* splitting of surface-bound C2H2 into 2 surface-bound CH fragments on rhodium(111) with a pre-existing carbon coverage of 4.0 atoms per nm², slab cell with a surface area of 1.01 nm²: harmonic transition-state theory on optB88-vdW//rev-vdW-DF2 (remark: the same calculation in rev-vdW-DF2 missed its lab check on clean surfaces' barriers; the barrier may be far too high, as the top wasn't joined to the reactant; no saddle, as the path falls straight to the products) log10(k1/s⁻¹), forward step, T = 200 °C 5.2, log10(k1/s⁻¹), forward step, T = 300 °C 6.5, log10(k1/s⁻¹), forward step, T = 400 °C 7.4, log10(k_rev/s⁻¹) at 300 °C, per site at unit coverages 4.8
* reaction TaCp(CO)* → Ta(Cp)* + CO* on N-terminated ε-TaN(10-11): harmonic transition-state theory on RPBE//rev-vdW-DF2 (remark: an earlier saddle may be higher) log10(k1/s⁻¹), forward step, T = 200 °C 0.4, log10(k1/s⁻¹), forward step, T = 300 °C 2.7, log10(k1/s⁻¹), forward step, T = 400 °C 4.3, log10(k_rev/s⁻¹) at 300 °C, per site at unit coverages 12.1
* the reaction BH* → B* + H* on Ru(10-11): harmonic transition-state theory on optB88-vdW//rev-vdW-DF2 (remark: the same calculation in rev-vdW-DF2 missed its lab check on barriers) log10(k1/s⁻¹), forward step, T = 200 °C 11.2, log10(k1/s⁻¹), forward step, T = 300 °C 11.4, log10(k1/s⁻¹), forward step, T = 400 °C 11.6, log10(k_rev/s⁻¹) at 300 °C, per site at unit coverages 8.4
* CH3CH(CH3)O* → CH3C(CH3)O* + H* on Ir(111): harmonic transition-state theory on RPBE//rev-vdW-DF2 log10(k1/s⁻¹), forward step, T = 200 °C 12.5, log10(k1/s⁻¹), forward step, T = 300 °C 12.6, log10(k1/s⁻¹), forward step, T = 400 °C 12.7, log10(k_rev/s⁻¹) at 300 °C, per site at unit coverages 11.8
* elementary step CCCCC(ads) → CCCC(ads) + C(ads) on tetragonal WSi2(112) with Si termination: harmonic transition-state theory on RPBE//rev-vdW-DF2 (remark: the surface itself rearranges; the saddle has no imaginary mode on a rigid slab) log10(k1/s⁻¹), forward step, T = 200 °C -4.2, log10(k1/s⁻¹), forward step, T = 300 °C -1.1, log10(k1/s⁻¹), forward step, T = 400 °C 1.1, log10(k_rev/s⁻¹) at 300 °C, per site at unit coverages 5.8
* surface reaction BOC(CH3)(CHC(CH3)(O))(ads) → acac(ads) + B(ads) on Mo(110), acac: acetylacetonate: harmonic transition-state theory on optB88-vdW//rev-vdW-DF2 (remark: the same calculation in rev-vdW-DF2 missed its lab check on barriers) log10(k1/s⁻¹), forward step, T = 200 °C 1.1, log10(k1/s⁻¹), forward step, T = 300 °C 3.0, log10(k1/s⁻¹), forward step, T = 400 °C 4.4, log10(k_rev/s⁻¹) at 300 °C, per site at unit coverages 1.2
* reaction iPr-amd* → CH3CH(CH2)NC(CH3)NCH(CH3)CH3* + H* on Al/Ni-terminated NiAl(110), iPr-amd: N,N'-diisopropylacetamidinate: harmonic transition-state theory on optB88-vdW//rev-vdW-DF2 (remark: the same calculation in rev-vdW-DF2 missed its lab check on barriers) log10(k1/s⁻¹), forward step, T = 200 °C -0.2, log10(k1/s⁻¹), forward step, T = 300 °C 2.0, log10(k1/s⁻¹), forward step, T = 400 °C 3.6, log10(k_rev/s⁻¹) at 300 °C, per site at unit coverages 5.8
* reaction Al(hfac)(CH3)* → Al(CH3)* + hfac* on Al-terminated θ-CuAl2(001), hfac: hexafluoroacetylacetonate: harmonic transition-state theory on r2SCAN+rVV10//rev-vdW-DF2 (remark: the same calculation in rev-vdW-DF2 missed its lab check on barriers; the saddle has no imaginary mode on a rigid slab; the barrier may be too low, as DFT didn't follow the whole path) log10(k1/s⁻¹), forward step, T = 200 °C -3.0, log10(k1/s⁻¹), forward step, T = 300 °C -0.1, log10(k1/s⁻¹), forward step, T = 400 °C 1.9
* reaction SiH* → H* + Si* on Si-terminated C49-TiSi2(021) (axes a < c < b): harmonic transition-state theory on r2SCAN+rVV10//rev-vdW-DF2 (remark: the same calculation in rev-vdW-DF2 missed its lab check on barriers) log10(k1/s⁻¹), forward step, T = 200 °C 8.4, log10(k1/s⁻¹), forward step, T = 300 °C 9.2, log10(k1/s⁻¹), forward step, T = 400 °C 9.7, log10(k_rev/s⁻¹) at 300 °C, per site at unit coverages 8.4
* scission of chemisorbed SiH2CH3 into adsorbed CH3 and adsorbed SiH2 on CsCl-type RuSi(110) with Ru/Si termination: harmonic transition-state theory on r2SCAN+rVV10//rev-vdW-DF2 (remark: the same calculation in rev-vdW-DF2 missed its lab check on barriers) log10(k1/s⁻¹), forward step, T = 200 °C -1.0, log10(k1/s⁻¹), forward step, T = 300 °C 1.4, log10(k1/s⁻¹), forward step, T = 400 °C 3.1, log10(k_rev/s⁻¹) at 300 °C, per site at unit coverages 10.2
* *MoH2 → *MoH + *H on Mo3Si(110) (Si-terminated): harmonic transition-state theory on optB88-vdW//rev-vdW-DF2 (remark: the same calculation in rev-vdW-DF2 missed its lab check on barriers) log10(k1/s⁻¹), forward step, T = 200 °C 10.3, log10(k1/s⁻¹), forward step, T = 300 °C 10.8, log10(k1/s⁻¹), forward step, T = 400 °C 11.2
* dissociation of adsorbed CCCC into 2 adsorbed C2 on the Si-terminated NbSi2(10-12) surface: harmonic transition-state theory on RPBE//rev-vdW-DF2 log10(k1/s⁻¹), forward step, T = 200 °C -0.8, log10(k1/s⁻¹), forward step, T = 300 °C 1.8, log10(k1/s⁻¹), forward step, T = 400 °C 3.5, log10(k_rev/s⁻¹) at 300 °C, per site at unit coverages 7.9
* decomposition of adsorbed Co(CH3NC(CH2)NCH3) to an adsorbed Co atom and adsorbed CH3NC(CH2)NCH3 on the Si-terminated (111) surface of CoSi2: harmonic transition-state theory on rev-vdW-DF2 (remark: this method missed its lab check on barriers; no saddle was found on the path) log10(k1/s⁻¹), forward step, T = 200 °C 11.6, log10(k1/s⁻¹), forward step, T = 300 °C 11.9, log10(k1/s⁻¹), forward step, T = 400 °C 12.2, log10(k_rev/s⁻¹) at 300 °C, per site at unit coverages 9.3
* SiH* → H* + Si* on the Si-terminated (10-12) surface of TaSi2: harmonic transition-state theory on RPBE//rev-vdW-DF2 log10(k1/s⁻¹), forward step, T = 200 °C 7.4, log10(k1/s⁻¹), forward step, T = 300 °C 8.4, log10(k1/s⁻¹), forward step, T = 400 °C 9.1, log10(k_rev/s⁻¹) at 300 °C, per site at unit coverages 8.7
* decomposition of adsorbed Al(CH3)3Cl to adsorbed Al(CH3)2Cl and adsorbed CH3 on Al/Ir-terminated IrAl(110): harmonic transition-state theory on optB88-vdW//rev-vdW-DF2 (remark: the same calculation in rev-vdW-DF2 missed its lab check on barriers) log10(k1/s⁻¹), forward step, T = 200 °C 12.1, log10(k1/s⁻¹), forward step, T = 300 °C 12.2, log10(k1/s⁻¹), forward step, T = 400 °C 12.3, log10(k_rev/s⁻¹) at 300 °C, per site at unit coverages 2.7
* the reaction Ru(dmbd)(CO)3* → Ru(dmbd)(CO)2* + CO* on Al-terminated RuAl(100), dmbd: 2,3-dimethylbutadiene: harmonic transition-state theory on r2SCAN+rVV10//rev-vdW-DF2 (remark: the same calculation in rev-vdW-DF2 missed its lab check on barriers) log10(k1/s⁻¹), forward step, T = 200 °C 5.1, log10(k1/s⁻¹), forward step, T = 300 °C 6.4, log10(k1/s⁻¹), forward step, T = 400 °C 7.3, log10(k_rev/s⁻¹) at 300 °C, per site at unit coverages -5.1, log₁₀ of the surface reaction probability per collision from the gas phase at 300 °C -2.6